DFT results

Q: What does AM05 give for tetragonal AlNi2La2Si (P4mm, tetragonal)?
A: The formation energy is -0.60 eV per atom.

Task: estimate the r2SCAN result for Pd2AgAs (Fm-3m).
Answer: density 10.36 g/cm³, mean distance to the nearest neighbour 2.741 Å, lattice constant a 6.331 Å and mean distance from the As site to its 8 nearest neighbours 2.741 Å